Computed values

InGaZnO4 (amorphous), Zn atom (bonded to 3 O; to 4 O without the defect; 2.68 Å from the defect) at interstitial H (charge -1; as a hydroxyl; nearest metals Ga at 2.4 Å, Zn at 2.7 Å, In at 2.7 Å, Ga at 2.9 Å and Ga at 3.0 Å) by DFT (r2SCAN) (remark: such values missed their lab check; a learned potential made the glass; metals trap two of the electrons, and in HSE06 such forms are almost never as stable as charge +1; includes a lasting rearrangement of the glass) => ⁶⁷Zn NMR quadrupolar coupling parameter C_Q 51.3 MHz, electric field gradient asymmetry parameter 0.28
bare TiN(100), reaction Mo(PhEt)2 → C16H19Mo* + H* (by C-H scission, on the surface's metal atoms; Mo(PhEt)2 = bis(ethylbenzene)molybdenum) at a full inhibitor layer of aniline (bound by aniline → C6H6N* + ½ H2; 4.5 per nm²), 1.78 nm² cell by rev-vdW-DF2//r2SCAN+rVV10 (remark: not checked against measurements; a structure isn't fully relaxed; from a constrained structure, not a true saddle) => apparent barrier (transition state vs. separated reactants) 3.96 eV, activation energy E_a referenced to the adsorbed state 4.59 eV, change in transition-state energy due to the inhibitor (inhibited − uninhibited, most favorable site on each) 3.77 eV
amorphous indium gallium oxide with an atomic In:Ga ratio of 3:1, metal atom (of those within 4 Å) whose 1s level changes most at interstitial H (charge +1) by LAK ΔSCF on r2SCAN geometries (remark: not checked against measurements; a learned potential made the glass; some sites include a lasting rearrangement of the glass) => 1σ width of the In 3d core-level shift (CLS) distribution for the 12 sites where that species is In 0.33 eV
amorphous mixed oxide of indium, gallium and zinc in the atomic proportions 5:1:3, O atom (bonded to 1 In, 1 Ga and 1 Zn; 3.04 Å from the defect) at an O vacancy holding one H (charge +1; as H on metal; the missing O was bonded to 2 In, 1 Ga and 1 Zn; nearest metals Ga at 2.0 Å, In at 2.3 Å, In at 2.5 Å, Zn at 2.5 Å and In at 3.4 Å) by HSE06 on r2SCAN geometries (remark: such values missed their lab check; a learned potential made the glass; the sign means little, as η is near 1) => oxygen-17 quadrupolar coupling C_Q 5.90 MHz
gas-phase reaction Co(dmap)3 + H2O → Co(OH)(dmap)2 + Hdmap, dmap: 1-dimethylamino-2-propoxo by r2SCAN-D4//PBE0-D3(BJ) (remark: not checked against measurements; a ground state's spin is unsure) => heat of reaction at 298 K (ΔH, negative if exothermic) 5.4 kJ/mol
reaction Al(iPr-amd)I* → Al(iPr-amd)* + I* on Al/Co-terminated CoAl(110), iPr-amd: N,N'-diisopropylacetamidinate by harmonic transition-state theory on RPBE//rev-vdW-DF2 => log10 of the reverse reaction rate per site in s⁻¹ at unit coverages and 300 °C 7.8
amorphous Ga-Zn oxide (Ga:Zn = 5:1), O atom (bonded to 3 Ga; 2.41 Å from the defect) at an O vacancy (charge +2; the missing O was bonded to 2 Ga and 1 Zn; nearest metals Ga at 2.0 Å, Zn at 2.4 Å, Ga at 2.9 Å, Ga at 3.0 Å and Ga at 3.1 Å) by LAK on r2SCAN geometries (remark: such values missed their lab check; a learned potential made the glass; includes a lasting rearrangement of the glass) => oxygen-17 quadrupolar coupling C_Q 3.40 MHz
polar orthorhombic (Pca21) Hf0.5Zr0.5O2, (001) film at +3% biaxial strain, one quasi-random Hf16Zr16O64 cell, uniform polarization reversal with oxygen crossing the cation planes, through Pbcm by DFT (LDA) (remark: not checked against measurements) => switching barrier E_b 139.6 meV per formula unit, c-axis spontaneous polarization, half the polarization change on switching 69.7 μC/cm²
SiCl3* → SiCl2* + Cl* on the Mo/Si-terminated (110) surface of tetragonal MoSi2 by RPBE//rev-vdW-DF2 (remark: not checked against measurements) => ΔE of reaction with adsorbates at infinite separation -0.27 eV
(2×1)-reconstructed Si(100) surface with each dimer atom capped by a single H, ordered monolayer of the alkene C4H8 (Si-H* + R-CH=CH2 → Si-CH2CH2R*, R = ethyl), surface density 3.38 molecules per nm², 2 in each cell by rev-vdW-DF2 (remark: this kind of calculation missed its lab check; such changes were mostly too negative) => work function change upon coating (vacuum level shift, no band bending) -0.69 eV
amorphous In-Ga-Zn oxide (In:Ga:Zn = 1:4:1), O atom (bonded to 2 Ga and 1 Zn; 3.95 Å from the defect) at interstitial H (charge -1; as a hydroxyl; nearest metals Ga at 2.4 Å, Ga at 2.4 Å, Ga at 2.5 Å, In at 2.7 Å and In at 2.9 Å) by DFT (r2SCAN) (remark: such values missed their lab check; a learned potential made the glass; metals trap two of the electrons, and in HSE06 such forms are almost never as stable as charge +1; includes a lasting rearrangement of the glass; the sign means little, as η is near 1) => oxygen-17 quadrupolar coupling C_Q -5.67 MHz, electric field gradient asymmetry parameter 0.91
alpha-Si3N4, substitutional Sc impurity at the Si site (ScSi), at the 6c position, 4 × N at ⟨d⟩ = 1.74 Å by DFT (r2SCAN) (remark: may be far off, from a poor partition) => Bader charge on Sc for defect charge state q = +1 1.97 e, Bader charge on Sc for defect charge state q = -1 1.92 e
amorphous gallium zinc oxide with an atomic Ga:Zn ratio of 1:2, Ga atom (bonded to 4 O; 3.62 Å from the defect) at an O vacancy holding one H (charge +1; as H on metal; the missing O was bonded to 2 Ga and 2 Zn; nearest metals Ga at 1.7 Å, Zn at 2.5 Å, Zn at 2.7 Å, Zn at 3.4 Å and Ga at 3.6 Å) by DFT (r2SCAN) (remark: such values missed their lab check; a learned potential made the glass; includes a lasting rearrangement of the glass) => nuclear quadrupole coupling constant C_Q of ⁷¹Ga -8.8 MHz, electric field gradient asymmetry parameter 0.52
gas-phase dissociative electron attachment e⁻ + Hf(iPr)(OMe)3 → Hf(OMe)3 + iPr⁻ by r2SCAN-D4//ωB97X-D3(BJ) (remark: not checked against measurements) => 0 K thermochemical limit for the reaction 3.11 eV
the aqueous cleavage of the Si-H bond of Si(OH)3-H by HF2⁻, 3 further explicit waters, etchant at 1 mol/L, associative path by ωB97M-V/C-PCM//B3LYP-D4 (remark: this method missed its lab check; the change with temperature is unreliable) => common logarithm of the transition-state theory (TST) rate per bond per second in 1 molar etchant at 80 °C 2.8
cubic AlAs, P interstitial (P_i) by DD-RSH-CAM (remark: a lower state may be missing; the guest may have taken a host atom's site; this method missed its lab check) => ε(+1/-1) − E_v 1.07 eV, E_c − ε(+1/-1) 1.16 eV
SiCl3OC(CH3)(CHC(CH3)(O))(a) → acac(a) + SiCl3(a) on NiSi (111) with Ni/Si termination, acac: acetylacetonate by r2SCAN+rVV10//rev-vdW-DF2 (remark: the same calculation in rev-vdW-DF2 missed its lab check; a lower, chelated state may have been missed; only an estimate, as no saddle converged) => activation energy (E_a) relative to the adsorbed reactant state 1.22 eV
rutile polymorph of TiO2, (101) film at -3% biaxial strain, space group P21/c, the ideal rutile cell's axes by DFT (LDA) (remark: the same calculation in PBEsol on the r2SCAN+rVV10 structure missed its lab check) => optical dielectric constant along the a axis 7.71, ε_∞ along b 7.55, high-frequency relative permittivity parallel to the c axis 8.73
CF4 adsorbed on amorphous SiO2 with 4.1 Si-CH3 per nm², coverage 0.69 per nm², intact by RPBE-D3//r2SCAN+rVV10 (remark: not checked against measurements; one small patch, and a learned potential made the glass) => binding energy to the surface (negative if bound) -0.22 eV
Cu–Os pair (neutral atoms, isolated), lowest-energy electronic solution found by scalar-relativistic r2SCAN => highest occupied molecular orbital (HOMO) energy at r = 1.4 Å -4.16 eV, highest occupied molecular orbital (HOMO) energy at r = 1.5 Å -4.25 eV, highest occupied molecular orbital (HOMO) energy at r = 1.6 Å -4.12 eV, highest occupied molecular orbital (HOMO) energy at r = 1.8 Å -3.99 eV, highest occupied molecular orbital (HOMO) energy at r = 2 Å -3.94 eV, highest occupied molecular orbital (HOMO) energy at r = 2.2 Å -3.95 eV
a 4-atom Au cluster on Ag(111), unreacted with the surface by r2SCAN+rVV10 (remark: this method missed its lab check; a larger cell may hold a lower, longer shape) => energy of the heaped or upright form less the flat-lying form 0.53 eV
otherwise clean GaN(11-20), reaction OH* → O* + H* (decomposition of an adsorbed fragment; the group's H moves to a surface N atom that is three or more bonds from its site, and its O atom bonds to a surface Ga atom that is two bonds from its site) at two bonded surface atoms (Ga-OH and N-H), simulation box cross-sectional area: 1.14 nm2 by transition-state theory on RPBE//r2SCAN+rVV10 (remark: r2SCAN+rVV10 missed its lab check on barriers) => log10 of the rate constant of crossing the barrier in s⁻¹ (from the start of the path, 700 °C) 5.8, log10 of the rate constant of crossing the barrier in s⁻¹ (from the start of the path, 900 °C) 7.0, log10 of the rate constant of crossing the barrier in s⁻¹ (from the start of the path, 1100 °C) 7.8
amorphous In-Ga-Zn oxide (In:Ga:Zn = 1:3:2), O atom (bonded to 1 In, 1 Ga and 1 Zn at 1.82 to 2.03 Å), defect-free, quenched sample 1 by r2SCAN with semicore states (remark: such values missed their lab check; a learned potential made the glass) => oxygen-17 quadrupolar coupling C_Q 5.43 MHz
gaseous nitrogen trifluoride (NF3), N atom (bonded to 3 F), molecule in isolation by HSE06 ΔSCF on r2SCAN+rVV10 geometries => N 1s core-electron binding energy (CEBE) relative to vacuum after calibration to a single measured line 414.52 eV, N 1s XPS peak shift in binding energy, referenced to N with 3 bonded H neighbours in NH3 vapour 9.00 eV
tetragonal GeO2, substitutional Sb impurity at the Ge site (SbGe), +1 charge state, 1 × 10²⁰ defects per cm³, excluding scattering by free carriers, isotropic average by PBEsol (partly with r2SCAN force constants) + T-matrix and Boltzmann transport (remark: the same calculation in r2SCAN missed its lab check on dopants that give free carriers; the defect's scattering is probably a little low) => κ_lat(200 K) 67.6 W/(m·K), κ_lat(400 K) 29.2 W/(m·K), κ_lat(600 K) 18.7 W/(m·K)
NiAl in Pm-3m, cubic, off-stoichiometric, +0.2 at.% Al by r2SCAN + dilute-defect thermodynamics (remark: this method missed its lab check on diffusion in compounds; a lower path may exist) => effective activation energy for divacancy-mediated diffusion at 300 °C (formation + migration) 3.44 eV, effective activation energy for diffusion via the Al interstitial at 300 °C (formation + migration) 5.34 eV
monoclinic HfO2 in P21/c, monoclinic, substitutional vanadium impurity at the Hf site, total spin moment of 1 μB in the 0 charge state and 2 μB in the -1 charge state by DD-r2SCAN + one-dimensional multiphonon theory with HSE06 coupling (remark: the host also self-traps holes; from an extrapolated curve; other routes probably dominate; such values missed their lab check badly, and real capture can be far faster) => hole capture cross section by direct multiphonon emission at room temperature for the defect in charge state -1 2.1e-19 cm²
reaction CH2NH(a) → CH2N(a) + H(a) on RhSi(011) in the MnP structure with Si termination (axes b < a < c) by rev-vdW-DF2 (remark: not checked against measurements) => ΔE of reaction with adsorbates at infinite separation 0.37 eV
Ru(0001) with no preadsorbed species, band of the skeletal bend at C bonded to two C and N (mixed with the skeletal bend at CH bonded to two C and Ru; the 2nd highest in wavenumber of 3 such; one mode per cell) at the reacting site after the step aniline → NHPh* + H* (aniline dissociates at a bond to H), computational cell 1.0 nm² in area by rev-vdW-DF2 (remark: such values missed their lab check in r2SCAN+rVV10; the product may have lower forms) => wave number (harmonic) 491 cm^-1
gaseous AuCl, name: gold monochloride by B2GP-PLYP-D3(BJ)//ωB97X-D3(BJ) (remark: not checked against measurements) => EA (vertical) 2.02 eV, adiabatic electron affinity (AEA) 2.13 eV, negative-ion vertical detachment energy 2.37 eV
Ge in Fd-3m, cubic, relaxed [111] tensile loading at a fixed hydrostatic pressure of −2 GPa, stress and strain measured from equilibrium at that pressure by DFT (r2SCAN) => d_min(Ge–Ge) at peak stress (neighbor pairs of the unstrained lattice) 2.52 Å, length of the longest original Ge–Ge bond at the stress maximum 2.86 Å
Ba-doped SrTiO3 perovskite (3 Ba replacing Sr per 4 f.u.), lowest arrangement found, (110) film at -2% biaxial strain, space group Pmm2, pseudocubic axes a ≤ b, single domain at 0 K and fixed strain by DFT (PBEsol) (remark: the same calculation in r2SCAN+rVV10 missed its lab check; for one orientation of the dopants; the cell is polar, so this may be a frozen ferroelectric's response; omits the quantum motion that keeps real SrTiO3 non-polar) => relative permittivity normal to the film between −1 and +1 MV/cm 53.9, out-of-plane polarization change ΔP_⊥ under a field of 1 MV/cm applied in the stiffer sense 3.98 μC/cm², stored energy density at an out-of-plane field of 1 MV/cm in the stiffer direction 1.88 J/cm³